Relaxed structures from a DFT study of these cases, among others:
- the reaction 1/2 Cl2(g) → Cl(surface) on initially bare NiSi(010), in the setting Pnma, whose b is the shortest axis, after adsorbing 0.9 Cl per nm²
- the reaction Cl(g) → Cl(surface) on initially bare NiSi(010), in the setting Pnma, whose b is the shortest axis, after adsorbing 0.9 Cl per nm²
- the reaction HCl(g) → Cl(surface) + 1/2 H2(g) on initially bare NiSi(010), in the setting Pnma, whose b is the shortest axis, after adsorbing 0.9 Cl per nm²
- the removal of one surface atom as Ni(g) on bare NiSi(010), in the setting Pnma, whose b is the shortest axis
- the reaction 1/2 Cl2(g) → Cl(surface) on initially bare NiSi(010), in the setting Pnma, whose b is the shortest axis, after adsorbing 3.5 Cl per nm²
- the reaction Cl(g) → Cl(surface) on initially bare NiSi(010), in the setting Pnma, whose b is the shortest axis, after adsorbing 3.5 Cl per nm²
- the reaction HCl(g) → Cl(surface) + 1/2 H2(g) on initially bare NiSi(010), in the setting Pnma, whose b is the shortest axis, after adsorbing 3.5 Cl per nm²
- the removal of one surface atom as NiCl2(g) on initially bare NiSi(010), in the setting Pnma, whose b is the shortest axis, after adsorbing 3.5 Cl per nm²

They can include metastable forms and reference structures, such as a clean host or a free molecule. Learned potentials proposed many of the starting structures, and made any amorphous part.

The surface at one coverage (ClNi40Si40), relaxed in r2SCAN+rVV10 with the first 32 atoms held:
81
Lattice="10.1792 0 0 0 11.0949 0 0 0 26" pbc="T T F"
Si 4.181 0.468 2
Si 9.271 0.468 2
Si 1.636 2.305 2
Si 6.726 2.305 2
Ni 5.048 3.819 2
Ni 10.138 3.819 2
Ni 2.503 4.502 2
Ni 7.593 4.502 2
Si 4.181 6.016 2
Si 9.271 6.016 2
Si 1.636 7.853 2
Si 6.726 7.853 2
Ni 5.048 9.367 2
Ni 10.138 9.367 2
Ni 2.503 10.049 2
Ni 7.593 10.049 2
Ni 2.586 1.045 3.674
Ni 7.676 1.045 3.674
Ni 0.041 1.728 3.674
Ni 5.131 1.728 3.674
Si 3.453 3.242 3.674
Si 8.543 3.242 3.674
Si 0.908 5.079 3.674
Si 5.998 5.079 3.674
Ni 2.586 6.593 3.674
Ni 7.676 6.593 3.674
Ni 0.041 7.276 3.674
Ni 5.131 7.276 3.674
Si 3.453 8.79 3.674
Si 8.543 8.79 3.674
Si 0.908 10.626 3.674
Si 5.998 10.626 3.674
Si 4.178 5.842 5.184
Si 9.266 5.832 5.187
Si 1.635 8.031 5.184
Si 6.721 8.037 5.178
Si 4.172 0.583 5.44
Si 9.259 0.573 5.421
Si 1.618 2.196 5.428
Si 6.704 2.2 5.414
Ni 5.028 3.717 5.372
Ni 10.115 3.712 5.381
Ni 2.47 4.395 5.359
Ni 7.558 4.384 5.383
Ni 5.013 9.475 5.355
Ni 10.105 9.473 5.358
Ni 2.486 10.155 5.364
Ni 7.574 10.153 5.362
Ni 2.579 6.611 6.604
Ni 7.668 6.617 6.588
Ni 0.032 7.265 6.6
Ni 5.122 7.268 6.602
Si 0.876 5.167 6.898
Si 5.965 5.171 6.893
Si 3.417 8.714 6.9
Si 8.504 8.707 6.899
Ni 7.634 1.087 7.204
Si 3.51 3.303 7.163
Si 8.533 3.286 7.203
Si 0.964 10.542 7.167
Si 6.042 10.547 7.165
Ni 2.547 1.099 7.257
Ni 5.107 1.666 7.291
Ni 10.17 1.668 7.261
Ni 2.481 4.939 8.479
Ni 7.534 4.956 8.483
Si 9.34 6.419 8.55
Ni 5.008 8.918 8.502
Ni 10.101 8.909 8.5
Si 4.139 -0.001 8.622
Si 1.581 2.78 8.586
Ni 4.981 4.207 8.591
Ni 10.052 4.193 8.581
Si 4.268 6.432 8.569
Si 1.727 7.442 8.568
Si 6.798 7.418 8.566
Ni 7.509 9.644 8.611
Ni 2.435 9.665 8.615
Si 9.211 11.068 8.575
Si 6.669 2.71 8.744
Cl 7.061 2.048 10.687

The surface at one coverage (Cl4Ni40Si40), relaxed in r2SCAN+rVV10 with the first 32 atoms held:
84
Lattice="10.1792 0 0 0 11.0949 0 0 0 26" pbc="T T F"
Si 4.181 0.468 2
Si 9.271 0.468 2
Si 1.636 2.305 2
Si 6.726 2.305 2
Ni 5.048 3.819 2
Ni 10.138 3.819 2
Ni 2.503 4.502 2
Ni 7.593 4.502 2
Si 4.181 6.016 2
Si 9.271 6.016 2
Si 1.636 7.853 2
Si 6.726 7.853 2
Ni 5.048 9.367 2
Ni 10.138 9.367 2
Ni 2.503 10.049 2
Ni 7.593 10.049 2
Ni 2.586 1.045 3.674
Ni 7.676 1.045 3.674
Ni 0.041 1.728 3.674
Ni 5.131 1.728 3.674
Si 3.453 3.242 3.674
Si 8.543 3.242 3.674
Si 0.908 5.079 3.674
Si 5.998 5.079 3.674
Ni 2.586 6.593 3.674
Ni 7.676 6.593 3.674
Ni 0.041 7.276 3.674
Ni 5.131 7.276 3.674
Si 3.453 8.79 3.674
Si 8.543 8.79 3.674
Si 0.908 10.626 3.674
Si 5.998 10.626 3.674
Si 4.168 5.785 5.147
Si 9.258 5.785 5.146
Si 1.623 8.083 5.146
Si 6.713 8.083 5.146
Ni 5.026 3.682 5.378
Ni 10.116 3.682 5.378
Ni 2.458 4.358 5.374
Ni 7.548 4.358 5.374
Ni 5.003 9.511 5.374
Ni 10.092 9.511 5.374
Ni 2.482 10.187 5.378
Ni 7.571 10.187 5.378
Si 4.17 0.609 5.453
Si 9.26 0.609 5.453
Si 1.625 2.165 5.453
Si 6.715 2.165 5.453
Ni 2.567 6.62 6.494
Ni 7.656 6.62 6.494
Ni 0.022 7.249 6.494
Ni 5.112 7.249 6.494
Si 0.872 5.173 6.861
Si 5.961 5.173 6.861
Si 3.417 8.696 6.861
Si 8.506 8.696 6.861
Si 3.466 3.284 7.209
Si 8.556 3.284 7.209
Si 0.921 10.585 7.209
Si 6.011 10.585 7.209
Ni 2.563 1.092 7.302
Ni 7.652 1.092 7.302
Ni 0.018 1.682 7.303
Ni 5.108 1.682 7.303
Ni 2.468 5.011 8.422
Ni 7.557 5.011 8.422
Ni 5.013 8.858 8.422
Ni 10.102 8.858 8.422
Si 4.262 6.469 8.496
Si 9.352 6.469 8.496
Si 1.718 7.4 8.497
Si 6.807 7.4 8.496
Ni 4.97 4.243 8.558
Ni 10.059 4.243 8.558
Ni 2.425 9.626 8.558
Ni 7.515 9.626 8.558
Si 4.134 0 8.739
Si 9.223 0 8.74
Si 1.589 2.774 8.74
Si 6.678 2.774 8.74
Cl 4.53 0.276 10.752
Cl 9.622 0.28 10.751
Cl 1.987 2.492 10.751
Cl 7.073 2.49 10.752

The surface at one coverage (Cl8Ni40Si40), relaxed in r2SCAN+rVV10 with the first 32 atoms held:
88
Lattice="10.1792 0 0 0 11.0949 0 0 0 26" pbc="T T F"
Si 4.181 0.468 2
Si 9.271 0.468 2
Si 1.636 2.305 2
Si 6.726 2.305 2
Ni 5.048 3.819 2
Ni 10.138 3.819 2
Ni 2.503 4.502 2
Ni 7.593 4.502 2
Si 4.181 6.016 2
Si 9.271 6.016 2
Si 1.636 7.853 2
Si 6.726 7.853 2
Ni 5.048 9.367 2
Ni 10.138 9.367 2
Ni 2.503 10.049 2
Ni 7.593 10.049 2
Ni 2.586 1.045 3.674
Ni 7.676 1.045 3.674
Ni 0.041 1.728 3.674
Ni 5.131 1.728 3.674
Si 3.453 3.242 3.674
Si 8.543 3.242 3.674
Si 0.908 5.079 3.674
Si 5.998 5.079 3.674
Ni 2.586 6.593 3.674
Ni 7.676 6.593 3.674
Ni 0.041 7.276 3.674
Ni 5.131 7.276 3.674
Si 3.453 8.79 3.674
Si 8.543 8.79 3.674
Si 0.908 10.626 3.674
Si 5.998 10.626 3.674
Si 4.171 0.396 5.302
Si 9.269 0.441 5.305
Si 1.601 2.347 5.274
Si 6.715 2.362 5.285
Ni 10.117 3.856 5.337
Ni 7.611 4.52 5.348
Si 4.152 6.029 5.347
Si 9.324 6.021 5.347
Si 6.71 7.901 5.278
Ni 10.124 9.351 5.279
Ni 5.052 3.851 5.429
Ni 2.464 4.521 5.351
Si 1.62 7.798 5.351
Ni 5.031 9.351 5.385
Ni 2.469 9.99 5.42
Ni 7.583 10.045 5.366
Ni 7.728 6.716 6.835
Ni 2.562 1.038 6.893
Ni 7.667 1.091 6.855
Ni 5.125 1.661 6.933
Ni 0.053 1.75 6.877
Si 3.399 3.143 6.883
Si 0.777 10.691 6.949
Si 8.55 3.247 7.042
Si 6.127 5.159 7.032
Ni 0.075 7.293 6.993
Ni 5.16 7.252 7.037
Si 3.443 8.649 7.024
Si 0.854 5.095 7.111
Ni 2.571 6.524 7.133
Si 8.647 8.889 7.114
Si 6.017 10.648 7.064
Ni 4.999 3.782 8.353
Ni 2.396 9.992 8.404
Si 6.691 2.397 8.508
Si 6.729 8.015 8.486
Ni 4.94 9.412 8.535
Ni 10.115 3.746 8.576
Ni 2.54 4.272 8.578
Si 4.202 5.884 8.637
Si 3.96 0.422 8.735
Si 1.5 2.183 8.685
Ni 7.572 4.472 8.735
Si 1.49 7.906 8.68
Ni 7.537 10.102 8.741
Ni 10.169 9.644 8.751
Si 1.274 0.159 9.84
Si 3.812 2.56 9.762
Cl 7.559 6.586 9.862
Cl 7.194 1.034 10.062
Cl 9.013 3.899 10.432
Cl 1.204 7.037 10.537
Cl 8.828 9.481 10.494
Cl 4.403 6.569 10.589
Cl 3.939 2.81 11.793
Cl 1.353 0.163 11.884

The surface at one coverage (Cl12Ni40Si40), relaxed in r2SCAN+rVV10 with the first 32 atoms held:
92
Lattice="10.1792 0 0 0 11.0949 0 0 0 26" pbc="T T F"
Si 4.181 0.468 2
Si 9.271 0.468 2
Si 1.636 2.305 2
Si 6.726 2.305 2
Ni 5.048 3.819 2
Ni 10.138 3.819 2
Ni 2.503 4.502 2
Ni 7.593 4.502 2
Si 4.181 6.016 2
Si 9.271 6.016 2
Si 1.636 7.853 2
Si 6.726 7.853 2
Ni 5.048 9.367 2
Ni 10.138 9.367 2
Ni 2.503 10.049 2
Ni 7.593 10.049 2
Ni 2.586 1.045 3.674
Ni 7.676 1.045 3.674
Ni 0.041 1.728 3.674
Ni 5.131 1.728 3.674
Si 3.453 3.242 3.674
Si 8.543 3.242 3.674
Si 0.908 5.079 3.674
Si 5.998 5.079 3.674
Ni 2.586 6.593 3.674
Ni 7.676 6.593 3.674
Ni 0.041 7.276 3.674
Ni 5.131 7.276 3.674
Si 3.453 8.79 3.674
Si 8.543 8.79 3.674
Si 0.908 10.626 3.674
Si 5.998 10.626 3.674
Si 9.239 0.42 5.272
Si 4.202 0.461 5.32
Si 6.701 2.32 5.333
Si 1.657 2.351 5.298
Ni 10.119 3.817 5.333
Ni 2.503 4.498 5.328
Si 4.202 6.009 5.32
Si 9.239 5.968 5.272
Si 1.658 7.898 5.299
Si 6.701 7.866 5.333
Ni 10.119 9.364 5.333
Ni 2.503 10.045 5.329
Ni 5.029 3.827 5.369
Ni 7.568 4.494 5.394
Ni 5.029 9.374 5.369
Ni 7.567 10.041 5.395
Ni 0.053 1.676 6.804
Ni 0.054 7.223 6.804
Ni 2.607 1.037 6.862
Ni 2.608 6.584 6.862
Ni 7.676 1.071 7.011
Si 3.413 3.18 7.022
Si 0.886 5.092 7.001
Si 5.969 5.126 7.05
Ni 7.676 6.618 7.012
Si 3.414 8.728 7.023
Si 0.886 10.64 7
Si 5.968 10.674 7.049
Ni 5.112 1.728 7.059
Si 8.615 3.221 7.051
Ni 5.112 7.275 7.06
Si 8.615 8.768 7.051
Si 9.253 0.378 8.502
Si 6.696 2.451 8.539
Ni 2.426 4.492 8.468
Si 9.253 5.925 8.503
Si 6.696 7.999 8.539
Ni 2.426 10.041 8.467
Si 3.991 0.495 8.617
Ni 4.957 3.925 8.576
Ni 7.553 4.512 8.587
Si 3.992 6.04 8.618
Ni 4.957 9.475 8.577
Ni 7.553 10.06 8.585
Ni 10.117 3.844 8.703
Ni 10.118 9.392 8.703
Cl 10.012 1.744 9.936
Cl 10.012 7.292 9.935
Cl 3.569 1.574 10.348
Cl 3.569 7.117 10.35
Cl 1.41 4.355 10.374
Cl 1.412 9.903 10.373
Cl 6.822 1.687 10.731
Si 7.104 5.009 10.655
Cl 6.823 7.235 10.73
Si 7.103 10.557 10.652
Cl 5.311 4.457 11.558
Cl 5.308 10.003 11.552
Cl 8.464 4.79 12.18
Cl 8.461 10.336 12.178

The surface at one coverage (Cl16Ni40Si40), relaxed in r2SCAN+rVV10 with the first 32 atoms held:
96
Lattice="10.1792 0 0 0 11.0949 0 0 0 26" pbc="T T F"
Si 4.181 0.468 2
Si 9.271 0.468 2
Si 1.636 2.305 2
Si 6.726 2.305 2
Ni 5.048 3.819 2
Ni 10.138 3.819 2
Ni 2.503 4.502 2
Ni 7.593 4.502 2
Si 4.181 6.016 2
Si 9.271 6.016 2
Si 1.636 7.853 2
Si 6.726 7.853 2
Ni 5.048 9.367 2
Ni 10.138 9.367 2
Ni 2.503 10.049 2
Ni 7.593 10.049 2
Ni 2.586 1.045 3.674
Ni 7.676 1.045 3.674
Ni 0.041 1.728 3.674
Ni 5.131 1.728 3.674
Si 3.453 3.242 3.674
Si 8.543 3.242 3.674
Si 0.908 5.079 3.674
Si 5.998 5.079 3.674
Ni 2.586 6.593 3.674
Ni 7.676 6.593 3.674
Ni 0.041 7.276 3.674
Ni 5.131 7.276 3.674
Si 3.453 8.79 3.674
Si 8.543 8.79 3.674
Si 0.908 10.626 3.674
Si 5.998 10.626 3.674
Si 4.225 0.478 5.342
Si 1.605 2.341 5.258
Ni 10.105 3.838 5.32
Ni 2.493 4.519 5.349
Si 9.316 6.021 5.343
Si 6.694 7.887 5.263
Ni 5.015 9.388 5.317
Si 9.207 0.507 5.351
Si 6.706 2.292 5.39
Ni 5.012 3.801 5.369
Ni 7.604 4.464 5.406
Si 4.124 6.061 5.353
Si 1.621 7.838 5.387
Ni 10.106 9.343 5.36
Ni 2.514 10.013 5.401
Ni 7.576 10.063 5.358
Ni 2.607 1.057 6.781
Ni 7.703 6.607 6.791
Ni 0.062 1.779 6.893
Si 0.987 5.104 6.938
Si 5.921 5.215 6.856
Ni 5.157 7.338 6.901
Si 6.056 10.652 6.942
Si 0.828 10.755 6.851
Si 3.315 3.16 6.988
Si 8.438 8.696 6.967
Ni 7.667 1.166 7.096
Ni 2.588 6.722 7.095
Ni 5.133 1.653 7.219
Ni 0.057 7.193 7.218
Si 8.624 3.342 7.259
Si 3.526 8.899 7.25
Ni 4.846 3.967 8.346
Ni 0.486 3.499 8.421
Ni 5.526 9.069 8.441
Ni 9.933 9.512 8.355
Ni 7.354 4.848 8.499
Ni 2.254 10.398 8.502
Si 6.64 2.677 8.648
Si 4.372 0.002 8.706
Si 9.479 5.52 8.695
Si 1.552 8.223 8.652
Cl 3.307 5.454 8.93
Cl 8.372 10.976 8.936
Si 1.042 1.27 8.982
Ni 3.195 1.886 8.961
Si 6.166 6.849 8.976
Ni 8.332 7.425 8.966
Cl 0.332 4.684 10.421
Cl 5.394 10.244 10.437
Cl 7.025 2.252 10.648
Cl 1.949 7.797 10.649
Cl 0.358 1.084 10.968
Cl 3.525 2.849 11.03
Cl 5.474 6.649 10.961
Cl 8.643 8.364 11.046
Cl 3.102 0.022 12.847
Cl 8.169 5.498 12.798
Si 3.308 2.017 12.925
Si 8.429 7.484 12.921
Cl 1.723 2.903 13.799
Cl 6.877 8.388 13.836
Cl 4.998 2.507 13.914
Cl 10.143 7.901 13.903
